First-principles data

| crystal | case | functional | remark | result |
|---|---|---|---|---|
| Si(100)-(2×1), with one H on each dimer atom, carrying the product of RuO4 → RuO3* + O* (with further changes of bonds, opening one of the surface's Si-Si bonds, with one of its O inserted into a bond of the surface) | reaction RuO(μ-O)2* + H2 → RuH(OH)(μ-O)2*, 1.18 nm² cell, gas at 10 Pa | transition-state theory on rev-vdW-DF2//r2SCAN+rVV10 | not checked against measurements; its electronic state is in doubt; other bonds change too; the precursor's own reaction is doubtful; the reference surface relaxed to a lower form; the surface rearranged as it relaxed | lg(k_rev/s⁻¹), T = 250 °C 4.0 |
| OH-terminated hexagonal La2O3(0001) at a coverage of 10.0 OH nm⁻² | reaction O-H* + HfCp(NMe2)3 → O-Hf(C5H5)(NMe2)2* + HNMe2 (HfCp(NMe2)3 = (cyclopentadienyl)tris(dimethylamido)hafnium), 1.20 nm² cell, gas at 10 Pa | transition-state theory on rev-vdW-DF2//r2SCAN+rVV10 | this method missed its lab check on sticking probabilities; the slab has a lower form; the surface has many forms, and lower ones may exist | lg(k_rev/s⁻¹), T = 250 °C 5.5; log10 of the reaction probability per impingement at T = 250 °C -2.3 |
| pristine Pt(111) | reaction Hf(NMe2)4 → C8H23HfN4* + H* (by C-H scission; Hf(NMe2)4 = tetrakis(dimethylamido)hafnium) at a full inhibitor layer of butanal (bound by butanal → C4H7O* + ½ H2; 5.4 per nm²), less one molecule per cell,, 1.67 nm² cell, gas at 10 Pa | transition-state theory on optB88-vdW//r2SCAN+rVV10 | not checked against measurements; a product has no bond to the surface, and might desorb; the reference layer relaxed to a lower form; with estimated vibrations | lg(k_rev/s⁻¹), T = 250 °C 7.1 |
| clean (100)-oriented TiN surface | reaction [C4H7O2]* + MoO2Cl2 → Cl* + [C4H7O2]MoO2Cl* at a full inhibitor layer of butanoic acid (bound by nPrCOOH → C4H7O2* + ½ H2; 5.6 per nm²), 1.78 nm² cell, gas at 10 Pa | transition-state theory on r2SCAN+rVV10 | not checked against measurements; from a constrained structure, not a true saddle; in the adsorbed product the ligand only bridges to the surface; the constraint may raise the top; with estimated vibrations | lg(k_rev/s⁻¹), T = 400 °C 7.9 |